Computed values

r2SCAN ΔSCF run on diamond-cubic Ge [Fd-3m], N on Ge's site, at the measured lattice, charge +1, atom: Ge with 1 N at 2.12 Å and 3 Ge at 2.51 Å, 2.1 Å from the defect (remark: such values missed their lab check; one k-point can split like atoms by about 0.3 eV; less sure, as charge may have moved towards the hole) finished: EB(Ge 2p) − EB(Ge 2p, perfect crystal) = 0.78 eV, final-state contribution to the Ge 2p core-level shift relative to the perfect crystal = 0.01 eV